Calculated properties

With DFT (r2SCAN), we obtain for Ti3Mo4 [I4/mmm] (+1.6% biaxial strain in the (001) plane, other dimensions held) a mean distance to the nearest neighbour of 2.730 Å, a shortest distance from Ti to its first shell of neighbours of 2.750 Å and a longest distance from Ti to its first shell of neighbours of 3.464 Å. Calculations on Fe6 Ge1 In1 [P4/mmm, tetragonal] ([110]–[001] shear strain: +3%) with DFT (PBEsol) yield a mean distance to the nearest neighbour of 2.524 Å, a shortest distance from Fe to its first shell of neighbours of 2.494 Å and a longest distance from Fe to its first shell of neighbours of 2.689 Å.